Calculated properties

1. KGe3As3 (Pnma): DFT (r2SCAN) volume 26.9 Å³ per atom
2. stannite Cu₂HgSnSe₄: the study of doping limits (r2SCAN+rVV10, against HSE06's band edges) n-type doping limit below the conduction-band bottom -0.21 eV, p-type doping limit above the valence-band top 0.12 eV
3. NiAs-type RhBi(101̄1) surface: the study of adsorption in HSE06+D4 (starting from r2SCAN's structures) adsorption energy of H by HSE06+D4 -0.28 eV, adsorption energy of CO by HSE06+D4 -1.84 eV, adsorption energy of H less that of CO by HSE06+D4 1.56 eV
4. Mn₂NbS₆ (R3̄, rhombohedral): r2SCAN+rVV10 volume 18.6 Å³ per atom
5. In2GeSe4 (C2/m), Pt on Ge's site: the study of a defect in HSE06 (in r2SCAN+rVV10's lattice) defect's donor level by HSE06, below the conduction-band bottom 0.41 eV, defect's deepest level by HSE06, from the nearer band edge 0.20 eV
6. Na₃GaSe₃ (P2₁/c, monoclinic): r2SCAN+rVV10 theoretical band gap 2.80 eV
7. Mn₂ScO₅ (Cmcm, orthorhombic): DFT (r2SCAN) volume 11.4 Å³ per atom
8. Mg2MnWO6 (R3): r2SCAN+U density 5.86 g/cm³, energy above competing phases 17 meV/atom
9. La₄Pd₅Cu₂ (P2/m, monoclinic): DFT (r2SCAN) surface energy of the lowest termination of the easiest face 0.95 J/m²
10. Hf₅CN₄ (R3̄m, rhombohedral): DFT (r2SCAN) volume 11.8 Å³ per atom
11. scheelite-type ZrGeO₄, ion: Cu, by: interstitial, directions: 1: HSE06 (on a learned potential's structures, which DFT didn't relax again where its forces were small, with any size correction from that potential's own relaxations, and in HSEsol's lattice) migration barrier for interstitial Cu along the easiest path, by HSE06 0.94 eV
12. Ti2TaSe4 (C2/m): DFT (r2SCAN) (remark: the magnetic order is undecided) largest atomic moment 0.45 μB, magnetisation 0.07 T, size of the spin polarisation at Fermi level 7 %, lead of parallel spins over the best other order -2 meV per magnetic atom
13. La3BiO2 (C2/m): r2SCAN+rVV10 density 6.36 g/cm³, energy above competing phases 127 meV/atom, cohesive energy 5.91 eV/atom, states at Fermi level 0.21 per eV per atom
14. Nb₃Al₂N(2 1 1) surface (P4₁32, cubic), slab: large: the study of adsorption in BEEF-vdW (on RPBE's structures) spread of the adsorption energy of H over BEEF-vdW's ensemble 0.15 eV
15. BiTiO₃Br (C2/m, monoclinic): HSE06 (on a learned potential's structures, which DFT didn't relax again where its forces were small, with any size correction from that potential's own relaxations, and in HSE06's lattice) migration barrier for interstitial Cu along the easiest path, by HSE06 0.241 eV
16. Ba₁₂SrAu₇(101̄0) surface (R3̄, rhombohedral): DFT (r2SCAN) surface energy 0.43 J/m²
17. BiAlO₃ (R3m, rhombohedral): DFT (r2SCAN) volume 11.2 Å³ per atom
18. CeGeO₄(1 0 0) surface (I4₁/amd, tetragonal): DFT (r2SCAN) ionization potential 7.42 eV
19. Ag₂CuSbTe₄ (I4̄2m, tetragonal), neutral Te vacancy, Te-rich limit: DFT (r2SCAN) formation energy 0.47 eV
20. InB₁₅As₈P₈(0 1 1) surface (C2, monoclinic): DFT (r2SCAN) surface energy 1.37 J/m²
21. Cu₈Hg₃Ge₄OsTe₈S₈ (Imm2, orthorhombic): hybrid DFT (HSE06) theoretical band gap 0.00 eV
22. TiZnGa₂ (P4/mmm, tetragonal): r2SCAN+rVV10 bulk modulus 121 GPa
23. CaRu₂B₂ (I4/mmm, tetragonal): DFT-PBEsol bulk modulus 100 GPa
24. TaNi₇P₂ (I4/mmm, tetragonal): DFT (r2SCAN) formation energy -0.43 eV per atom
25. HgZnSe₂ (I4̄2d, tetragonal): DFT (r2SCAN) elongation of the equilibrium shape 1.03, flatness of the equilibrium shape 1, share of the equilibrium shape on its main form of face 63 %, mean surface energy of the equilibrium shape 0.297 J/m², formation energy of a 5 nm particle -0.484 eV per atom, sphericity of the equilibrium shape 0.92
26. Sc₅Te₄ (I4/m, tetragonal): DFT-PBEsol volume 26.1 Å³ per atom
27. La₇Ga₁₆WO₃₆ (Cm, monoclinic): DFT (r2SCAN) volume 12.8 Å³ per atom
28. SrLaNiRuO₆ (Cm, monoclinic): hybrid DFT (HSE06) theoretical least direct gap 2.64 eV
29. Lu₂ZrO₅ (P1̄, triclinic): DFT (r2SCAN) shear modulus 80 GPa, Young's modulus 206 GPa
30. triple perovskite Ba₃NiNb₂O₉: hybrid DFT (HSE06) theoretical band gap 4.29 eV
31. Co₃Ru (Fm3̄m, cubic): DFT (r2SCAN) density 9.57 g/cm³, energy above competing phases 89 meV/atom, cohesive energy 5.03 eV/atom, states at Fermi level 0.82 per eV per atom
32. CePd₃In₂ (Pnma, orthorhombic): DFT (r2SCAN) density 9.63 g/cm³, energy above competing phases -32 meV/atom, cohesive energy 4.28 eV/atom, states at Fermi level 0.44 per eV per atom